First-principles data

Sn3GeO8 (space group P-4m2), at 2.5 GPa by LDA → calculated band gap 1.13 eV
tetragonal Ni₂HfSi₂ (space group I4/mmm, #139) by HISS+SOC → calculated band gap 0.00 eV